First-principles data

compound, method, relaxation energy of the first added electron [eV], U_eff [eV], binding energy (BE) [eV]
fourfold vacancy in polar HfO2 at Δμ(O) = −1.5 eV, "r²SCAN (Freysoldt)", 1.16, 0.278, 0.000